{"compound": "SnGeSi4", "space_group": "Imm2", "system": "+1.5% biaxial strain in the (001) plane, other dimensions held", "method": "PET-MAD-S 1.6 (machine-learned potential)", "E_strain [meV atom⁻¹]": 5.274, "⟨σ_∥⟩ (tension positive) [GPa]": 2.390}
{"compound": "trigonal La₂O₂Se", "space_group": "No. 164", "system": "+2% uniaxial strain along [0001], other dimensions held", "method": "PET-OMat-S (machine-learned potential)", "E_strain [meV atom⁻¹]": 3.997, "stress along the uniaxial loading direction (positive for tension) [GPa]": 2.972}
{"compound": "tetragonal Ba₂SnTiO₆", "space_group": "No. 123", "system": "-0.5% uniaxial strain along [100]", "method": "PET-OMat-S (machine-learned potential)", "E_strain [meV atom⁻¹]": 0.232, "stress along the uniaxial loading direction (positive for tension) [GPa]": -1.074}
{"compound": "rhombohedral Hf₄TiCN₄", "space_group": "No. 160", "system": "+0.75% uniaxial strain along [11-20]", "method": "SevenNet-l3i5 (machine-learned potential)", "E_strain [meV atom⁻¹]": 0.607, "stress along the uniaxial loading direction (positive for tension) [GPa]": 2.258}
{"compound": "trigonal InAlCO", "space_group": "No. 156", "system": "+2.4% biaxial strain in the (0001) plane, other dimensions held", "method": "PET-OMAD-S (machine-learned potential)", "E_strain [meV atom⁻¹]": 13.95, "⟨σ_∥⟩ (tension positive) [GPa]": 6.422}
{"compound": "monoclinic ordered Sn₀.₅Si₀.₅O₂", "space_group": "No. 3", "system": "-2% uniaxial strain along [010]", "method": "DFT (PBEsol)", "E_strain [meV atom⁻¹]": 0.795, "stress along the uniaxial loading direction (positive for tension) [GPa]": -0.622}
{"compound": "orthorhombic TiTaNi₂Al₄", "space_group": "No. 25", "system": "+0.75% shear strain between [001] and [010]", "method": "revTPSS", "remark": "doubtful: it includes the strain energy of another functional's geometry", "E_strain [meV atom⁻¹]": 0.062}
{"compound": "trigonal In₂O₃", "space_group": "No. 152", "system": "-1% biaxial strain in the (11-20) plane", "method": "r2SCAN meta-GGA", "E_strain [meV atom⁻¹]": 2.311, "⟨σ_∥⟩ (tension positive) [GPa]": -2.774}
{"compound": "SnO", "system": "sheet, +2.4% uniaxial strain in its plane, at right angles to a shortest lattice vector", "method": "DFT (PBEsol)", "E_strain [meV atom⁻¹]": -0.363, "uniaxial stress (tension positive) [N/m]": -0.088}
{"compound": "ScCu2InO4", "space_group": "P2/m", "system": "-0.5% biaxial strain in the (001) plane", "method": "SevenNet-0 (machine-learned potential)", "E_strain [meV atom⁻¹]": 0.420, "⟨σ_∥⟩ (tension positive) [GPa]": -0.983}
{"compound": "SiGe", "space_group": "P-6m2", "system": "-1% biaxial strain in the (10-10) plane", "method": "DFT-LDA", "E_strain [meV atom⁻¹]": 2.664, "⟨σ_∥⟩ (tension positive) [GPa]": -2.109}
{"compound": "wurtzite AlN", "space_group": "P63mc", "system": "-2% uniaxial strain along [0001]", "method": "MEAM (force field)", "E_strain [meV atom⁻¹]": 3.018, "stress along the uniaxial loading direction (positive for tension) [GPa]": -4.371}